r2SCAN-D4//PBE0-D3(BJ) predicts that the gas-phase reaction SnH3(NMe2) → SnH4 + MeN=CH2 (remark: not checked against measurements) has a one-step activation enthalpy at 298 K of 243.7 kJ mol⁻¹.

ωB97X-D3(BJ) predicts that gaseous TiF4(thf) (name: tetrafluoro(tetrahydrofuran)titanium) has a θ_max(F–Ti–O) of 179 °.

CCSD(T)//ωB97X-D3(BJ) gives the gas-phase dissociative ionization e⁻ + MoF(OH) → MoF⁺ + OH + 2 e⁻ (remark: not checked against measurements) a thermodynamic energy threshold E_thr at 0 K of 12.24 eV.

ωB97X-D3(BJ) predicts that gaseous AlH(SH)⁻ (singlet, anion of: hydrido(sulfanyl)aluminium) has a ZPVE of 0.392 eV.

r²SCAN gives a F_O-Mg_Hf pair in monoclinic HfO2 (charge -1, on the O site with 3 Hf at 2.04 to 2.14 Å, atom: Hf with 6 O at 2.03 to 2.22 Å and 1 F at 2.13 Å, 2.1 Å from the defect) a ground-state partial charge on hafnium from Bader analysis of 2.65 e and a Hf Bader charge variation ΔQ with respect to the perfect lattice of 0.00 e.

rev-vdW-DF2 gives cyclohexa-1,3-diene on the Ru(10-15) surface (1.35 nm² cell, chd: 1,3-cyclohexadiene) a Φ(θ = 0.7 nm⁻²) of 4.37 eV, an average net Bader charge on each adsorbate at 0.7 nm^-2 of -0.26 e, a Φ(θ = 1.5 nm⁻²) of 3.96 eV, an average net Bader charge on each adsorbate at 1.5 nm^-2 of -0.30 e, a Φ(θ = 3.0 nm⁻²) of 3.82 eV and an average net Bader charge on each adsorbate at 3.0 nm^-2 of -0.43 e.

HSE06 (partly with r2SCAN force constants) + T-matrix and Boltzmann transport gives Cl_C in zinc blende SiC (q = +1, n_def = 1 × 10²⁰ cm⁻³, no scattering by free carriers) (remark: the same calculation in r2SCAN missed its lab check on dopants that give free carriers; the defect's scattering is probably a little low; from a small supercell, whose images affect the defect strongly) a mean phonon-defect scattering rate τ⁻¹ at a frequency of 2 THz of 0.23 ns⁻¹, a mean phonon-defect scattering rate τ⁻¹ at a frequency of 3 THz of 1.6 ns⁻¹, a mean phonon-defect scattering rate τ⁻¹ at a frequency of 4 THz of 9.6 ns⁻¹, a mean phonon-defect scattering rate τ⁻¹ at a frequency of 6 THz of 320 ns⁻¹, a mean phonon-defect scattering rate τ⁻¹ at a frequency of 8 THz of 150 ns⁻¹ and a mean phonon-defect scattering rate τ⁻¹ at a frequency of 12 THz of 100 ns⁻¹.

ωB97M-V//ωB97X-D3(BJ) gives gaseous SnH(NMe3) (name: hydrido(trimethylamine)tin) (remark: not checked against measurements) an ionization energy (adiabatic) of 5.82 eV.

r2SCAN+rVV10//rev-vdW-DF2 predicts that Co(tmeda)Cl2 adsorbed on Si-terminated CoSi2(111) (tmeda: tetramethylethylenediamine) (remark: the same calculation in rev-vdW-DF2 missed its lab check; some starts fell apart, so it may be short-lived) has an adsorption energy, with more negative values meaning stronger binding of -1.88 eV and a formation energy relative to Co(s), CH4(g), NH3(g), HCl(g) and H2(g) of 3.12 eV.

r2SCAN+rVV10 gives the reaction Y-O + H2O → Y-OH + H-O of one molecule with one Y-O bond in amorphous phase of Y2Si2O7 (at one 2.26 Å bond picked for a low product, with the attacked Y bonded to 8 O, and the leaving O to 1 Si and 2 Y at angles of 98° and 141° to the bond) (remark: this method missed its lab check on reaction energies; a learned potential made the glass; other bonds change too; the search is unsure in glasses with a metal; the attacked bond doesn't fully break) an E(product) − E(empty glass) − E(free molecule) of -1.73 eV.

RPBE//rev-vdW-DF2 gives the breakup of surface-bound SiH2Br2 into surface-bound SiHBr2 and H fragments on (021)-oriented, Si-terminated C49 TiSi2 (crystal axes chosen so that a < c < b) (remark: DFT didn't follow the whole path; the reactant is unbound in this method, so this means little) a forward activation barrier from the adsorbed reactant of 0.41 eV.

B2GP-PLYP-D3(BJ)//ωB97X-D3(BJ) predicts that the H-loss channel forming SiF2I⁻ in DEA to gaseous SiHF2I (remark: not checked against measurements) has a thermodynamic energy threshold E_thr at 0 K of 1.07 eV.

ωB97X-D3(BJ) predicts that the reactant complex of the gas-phase abstraction Mo((CH3)3CN)2(N(CH3)2)2 + H → Mo(CH3C(CH2)(CH3)N)((CH3)3CN)(N(CH3)2)2 + H2 (spin doublet) has a C–H distance (bond broken in the reaction) of 1.10 Å, a Mayer bond order (MBO) of the C–H bond cleaved during the reaction of 0.96, an internuclear distance R(H–H) of the bond created by the reaction of 3.23 Å and a MBO(H–H) for the bond made in the reaction of 0.00.

ωB97M-V//ωB97X-D3(BJ) predicts that gas-phase bond cleavage in ReF6⁻ yielding ReF5 + F⁻ (remark: not checked against measurements) has a fragmentation energy at 0 K of 4.98 eV.

HSE06 gives Cu_Ge in rutile GeO2 in P42/mnm (remark: this charge state isn't settled) a shortest Cu–O bond length, q = +1 of 1.93 Å, a distance of the Cu atom from the lattice site, charge +1 of 0.00 Å, a shortest Cu–O bond length, q = 0 of 1.90 Å, a distance of the Cu atom from the lattice site, charge 0 of 0.05 Å, a shortest Cu–O bond length, q = -1 of 1.94 Å and a distance of the Cu atom from the lattice site, charge -1 of 0.00 Å.

optB88-vdW//rev-vdW-DF2 predicts that the reaction TaI5(g) + 13/12 Si3H8(g) → TaSi2(s) + 5/4 SiI4(g) + 13/3 H2(g) (remark: this method missed its lab check, putting depositions too far uphill) has a reaction energy without zero-point or thermal corrections of -1.31 eV, a Gibbs free energy of reaction at 200 °C and 1 bar partial pressure of each gas of -3.04 eV, a Gibbs free energy of reaction at 300 °C and 1 bar partial pressure of each gas of -3.36 eV and a Gibbs free energy of reaction at 400 °C and 1 bar partial pressure of each gas of -3.68 eV.

PBEsol predicts that a freestanding (110) thin film (t = 1.8 nm) of Pt in Fm-3m (13 monolayers) (remark: this method missed its lab check on elements' work functions) has a work function of 5.35 eV.

RPBE//r2SCAN+rVV10 gives a neutral Y atom on Ga's site in clean GaN(10-10) (1.32 nm² cell) (remark: r2SCAN+rVV10 missed its lab check) a total-energy difference E_surface layer − E_6th layer of -1.52 eV, a segregation energy from the 6th to the 2nd atomic layer, negative if favorable of -0.25 eV, a ΔE_seg(L6→L3), negative for favourable segregation of -0.37 eV and an energy of the atom in the fourth layer relative to the sixth layer of -0.03 eV.

PBEsol predicts that Ti at the Σ9 (221)[1-10] symmetric tilt grain boundary in fcc Cu (one solute atom per 0.77 nm²) (remark: only its sign in r2SCAN was checked against measurements) has a change in ideal work of separation per segregant atom, Rice-Wang thermodynamic model, segregant at its most favourable site on either fracture surface (negative if embrittling) of -0.02 eV.

r2SCAN+rVV10 gives wurtzite AlN with Ca on 4.17% of the cation sites and Ta on 2.08% of the cation sites (stress-free, one quasi-random Al45Ca2TaN48 cell) an average QTAIM atomic charge of Al of 2.50 e, an average QTAIM atomic charge of Ca of 1.42 e, an average QTAIM atomic charge of Ta of 2.53 e and an average QTAIM atomic charge of N of -2.45 e.

HSE06 on r2SCAN geometries predicts that P42/mnm SnO2 with [P_Sn] = 1.1×10²¹ cm⁻³ (4.17% of Sn sites) (neutral dopants in a periodic supercell, undoped r2SCAN lattice parameters, without SOC) (remark: not checked against measurements) has a folding-corrected band slope dE/dk at the Fermi surface relative to the undoped band's of 1.03, a retained spectral weight (unfolded band, Fermi surface) of 96 %, a proportion of the band's wavefunction weight on P sites at E = E_F of 2.4 % and a wavefunction weight of the undoped band on the replaced atom at k_F of 2.3 %.

HSE06 gives a vacancy of O in wurtzite ZnO in P63mc (in its lowest form at each charge) (remark: not checked against measurements) a Fermi level above E_V at which the stable charge state changes between +2 and 0, for a hydrostatic volume change of -1.5% of 1.594 eV, a Fermi level above E_V at which the stable charge state changes between +2 and 0, for a hydrostatic volume change of +1.5% of 1.896 eV, an ε(+2/0) − E_VBM at -2% biaxial (001) strain of 1.497 eV, an ε(+2/0) − E_VBM at +2% biaxial (001) strain of 2.013 eV, a defect level E(+2/0) − E_v, uniaxially stressed along [100] to -1% strain of 1.697 eV and a defect level E(+2/0) − E_v, uniaxially stressed along [100] to +1% strain of 1.770 eV.

harmonic transition-state theory on optB88-vdW//rev-vdW-DF2 predicts that detachment of acac from BH2 in BH2OC(CH3)(CHC(CH3)(O))* on Rh(211), with both fragments remaining adsorbed (acac: acetylacetonate) (remark: the same calculation in rev-vdW-DF2 missed its lab check on barriers) has a 200 °C forward rate constant, log10(k/s⁻¹) of 3.6, a 300 °C forward rate constant, log10(k/s⁻¹) of 5.3, a 400 °C forward rate constant, log10(k/s⁻¹) of 6.5, a log10 of the backward rate constant in site⁻¹ s⁻¹ at 300 °C and unit coverages of 4.4 and a log10 of the reaction probability per gas-surface collision at 300 °C of 0.0.

r2SCAN+rVV10//rev-vdW-DF2 predicts that the reaction SiF2I* → SiF2* + I* on Si-terminated PtSi(011) (axes b < a < c) (remark: not checked against measurements) has a ΔE_r (each adsorbed species calculated separately) of -0.44 eV.